Simulation summary

| crystal | symmetry | system | method | result |
|---|---|---|---|---|
| ordered Mg0.75Zn0.25O | Cm, No. 8 | (010)-oriented surface, 8.2 Å slab | DFT (r2SCAN) | ionization potential 5.7 eV |
| AgCoZr4 | P4/mcc, No. 124 | Nb_Zr, 1 out of 16 | DFT (r2SCAN) | substitution energy 0.4 eV |